Calculated properties

## zinc sulphide [P3m1], substitutional Ti on the Zn site (Ti_Zn) (site 3 of 8), site fraction 1/24
HSE results
computed HOMO-LUMO energy gap ΔEHL: 1.547 eV
net spin magnetization integrated over the cell: 2 μB
maximum local spin moment: 1.552 μB

## In2Ga4N5As [P3], neutral vacancy on the In sublattice (V_In) (4-fold site), 36 atoms per supercell
HSE12s results
computed HOMO-LUMO energy gap ΔEHL: 0.832 eV
net spin magnetization integrated over the cell: 3 μB
maximum local spin moment: 0.698 μB